DFT results

Compound; Space group; Functional; Remark; Formation energy [eV per atom]
Ir3AgCu2; P3m1; r2SCAN; -; 0.2
MgSc2TiO (magnesium scandium titanium oxide); P4/mmm; LDA; doubtful: it includes the strain energy of another functional's geometry; -1.3
ZrTiV3Pt; R3m; r2SCAN; -; -0.4
TaNbPt14; P-1; vdW-DF-C09; doubtful: it includes the strain energy of another functional's geometry; -0.4
HfNiSi2 (hafnium nickel silicide); Cmcm; optB86b-vdW; doubtful: it includes the strain energy of another functional's geometry; -0.7
AuZn5Ga4 intermetallic; R-3m; PBEsol; -; 0.0
KGaSe2; I-42d; MS2; doubtful: it includes the strain energy of another functional's geometry; -1.0
ZnSc2Zr intermetallic; P4/mmm; HSE06; doubtful: it includes the strain energy of another functional's geometry; -0.2